DFT results

- Sn₆NiCoRe₄ (space group Immm, no. 71): optPBE-vdW density of states within about 0.4 eV of the Fermi energy 0.714 states/eV per atom
- CdPb₃Te₄ (space group C2/m, no. 12): PET-OMAD-S (machine-learned potential) volume 31.7 Å³/atom